ordered In₀.₅Ga₀.₅Se₀.₅Te₀.₅ (space group R3m, No. 160), 2D form, 3 layers thick by HSE06@PBE (remark: doubtful) → ionization energy 5.07 eV
wurtzite InP (space group P63mc), (11-20) surface, 4.1 Å film by PBE+D4 → ionization energy 5.61 eV; vs experiment: InP (F-43m): ionisation energy 5.7 eV (photoemission threshold)